Simulation summary

Si2H6* dissociation to 2 SiH3* on Mo(110) pre-covered with 7.1 F atoms/nm² (1.12 nm² cell) was studied in harmonic transition-state theory on optB88-vdW//rev-vdW-DF2 (remark: the same calculation in rev-vdW-DF2 missed its lab check on clean surfaces' barriers; the layer rearranges into a higher form than its reference, and a lower one may exist; an adsorbed state may be short-lived; further bonds break past the saddle), where its log₁₀(k_−1/s⁻¹), reverse step, per site with θ = 1 for each reacting adsorbate, T = 300 °C equals 4.4.
the dissociative (e,2e) reaction of gas-phase As(O)H2 leading to neutral As(O)H and the H⁺ ion was studied in CCSD(T)//ωB97X-D3(BJ) (remark: not checked against measurements), where its thermodynamic threshold energy at 0 K equals 15.13 eV.
Within r²SCAN with half a core hole, an O atom (neighbours Zn at 1.89 Å (which has 4 O), In at 2.02 Å (5 O), In at 2.09 Å (5 O)) in amorphous InGaZnO4 of low density (5.24 g/cm³) (defect-free, quenched sample 3, 1 eV broadening, energy scale calibrated to ZnO's measured peak) (remark: not checked against measurements; a learned potential made the glass) is found to have an O K-edge σ_abs at peak 1 of 4 of 0.90 Mb, an O K-edge absorption cross section at the 2nd of 4 peaks of 1.09 Mb, a photoabsorption cross-section σ at the 3rd of 4 O K-edge peaks of 0.57 Mb and a photoabsorption cross-section σ at O K-edge peak 4 of 4 of 0.47 Mb.
the aqueous cleavage of the Si-O bond of Si(CH3)2(OH)-OSi(OH)3 (a cluster model of a low-k organosilicate) by HF with H3O⁺ (3 further explicit waters, etchant at 1 mol/L, its parts already together, direct path with no adduct) was studied in ωB97M-V/C-PCM//B3LYP-D4 (remark: this method missed its lab check), where its G_rel of the reactant complex (RC) at 25 °C, with the infinitely separated reactants set to zero equals 15.7 kJ/mol, its relative Gibbs energy of the TS at 25 °C (Si-F formation, Si-O cleavage and 3 H transfers, separated reactants = 0) equals 85.2 kJ/mol and its ΔG(separated reactants → product complex) at 25 °C equals 5.4 kJ/mol.
Within rev-vdW-DF2, CpH adsorbed on Al-terminated Al3Ta(110) is found to have a shortest C-Al distance (adsorbate C, surface Al) of 2.14 Å and a length of the longest C-C bond within the adsorbed species of 1.53 Å.
Within RPBE//r²SCAN+rVV10, the reaction Ru(tmm)(CO)3 → C7H5O3Ru* + H* (by C-H scission; Ru(tmm)(CO)3 = tricarbonyl(trimethylenemethane)ruthenium) on Ir (111), bare (1.02 nm² cell) (remark: not checked against measurements) is found to have a final-state energy with products adsorbed, relative to reactants at infinite separation of -0.47 eV.
Within r²SCAN+rVV10, the MoN/o-ZrO2/MoN stack in short circuit ((001)-oriented Pca2_1 film, N-terminated (0001) electrodes) (8 cation planes thick, NiAs-type MoN strained to fit the film, abrupt single-domain model, polarization counted from cubic fluorite, planes counted from the interface that the polarization points away from) (remark: not checked against measurements; the electrode is strained by up to 7.6%; an electrode reconstructed) is found to have a Bader charge averaged over the cations in cation plane 7 of 2.68 e and a Bader charge averaged over the cations in cation plane 8 of 2.61 e.
gaseous AlBr3(PH3) was studied in PBE0-D3(BJ), where its Al-Br internuclear separation (center-ligand) equals 2.266 Å, its Al-P internuclear separation (center-ligand) equals 2.465 Å, its q(Al) of the central atom, IAO equals 0.67 e and its q_Bader(Al), central atom equals 2.33 e.
gaseous V(OH)3 (name: trihydroxovanadium) was studied in ωB97M-V without VV10//ωB97X-D3(BJ), where its μ equals 2.04 D.
Within HSE06-D3(BJ)//r²SCAN+rVV10, the reaction F* + aniline → NHPh* + HF on F/NH-terminated amorphous Si3N4 (4.3 F nm⁻², 4.3 NH nm⁻²) (1.16 nm² cell) (remark: not checked against measurements; its edge-sharing tetrahedra may be unusually reactive; one patch of a glass that a learned potential made; the slab has a lower form) is found to have a final-state energy with products adsorbed, relative to reactants at infinite separation of 0.35 eV, a reaction energy from the separated reactants to the separated products of 0.54 eV and an E_des of the gaseous product of 0.19 eV.
Within HSE06+rVV10 on r²SCAN+rVV10 geometries, one bismuth atom on an unsupported 1H-WSe2 monolayer with two neighbouring selenium vacancies on the upper side (remark: the same calculation in r2SCAN+rVV10 missed its lab check) is found to have an E_ads at the most favorable site, referenced to the isolated atom, positive for binding of 3.50 eV, a saddle-point energy for passing through, measured from the free-atom limit of 3.36 eV, a most favourable site energy, adatom on the perfect sheet taken as zero of -3.15 eV and a transition-state energy for passing through the sheet, relative to an adatom on the pristine sheet of 3.70 eV.
gaseous Se(NH2)(OiPr) (name: amido(isopropoxo)selenium) was studied in ωB97M-V without VV10//ωB97X-D3(BJ), where its μ equals 1.90 D.
A C atom (in C13H17HfO; bonded to 3 C and Hf; one of 2 alike) of the adsorbed product of the step O-H* + Hf(MeCp)2Me(OMe) → O-Hf(MeCp)2(OMe)* + CH4 on α-cristobalite SiO2(101) with 4.9 single silanols per nm² (coverage 0.61 per nm²) was studied in r²SCAN ΔSCF on r²SCAN+rVV10 geometries (remark: not checked against measurements; the product may have lower forms), where its core-level C 1s binding-energy shift (relative to C bonded to 3 C and Hf in gaseous Hf(MeCp)2Me(OMe)) equals 0.28 eV, its initial-state part of the C 1s shift (relative to C bonded to 3 C and Hf in gaseous Hf(MeCp)2Me(OMe)) equals 0.82 eV and its final-state (screening) part of the C 1s shift (relative to C bonded to 3 C and Hf in gaseous Hf(MeCp)2Me(OMe)) equals -0.54 eV.
Within rev-vdW-DF2, the reaction SiFN(CH3)2* → SiN(CH3)2* + F* on Co/Si-terminated CoSi(100) (remark: not checked against measurements) is found to have a ΔE_rxn (species adsorbed separately) of 0.64 eV.
Within r²SCAN+rVV10, a 180° ferroelectric domain wall lying in the (31-40) plane of wurtzite MgTe (an IDB* with a kink every 3½ cells, whose step moves those kinks, at -3% biaxial strain across the polar axis) (remark: not checked against measurements; small changes of the gap are unreliable) is found to have a calculated band-gap energy (of a single domain, on the supercell's k-mesh) of 3.1 eV, a calculated band-gap energy (with the walls, on the supercell's k-mesh) of 3.1 eV, a ΔE_VBM relative to a single domain of 0.00 eV and a change in conduction band minimum from the single-domain value of 0.04 eV.
Within DFT (LDA), rock salt Al0.67Sc0.33N with Gd on 16.7% of the cation sites (stress-free, one quasi-random Al24Sc16Gd8N48 cell) (remark: the same calculation in r2SCAN+rVV10 missed its lab check) is found to have a total energy relative to the wurtzite structure of 56.5 meV per formula unit.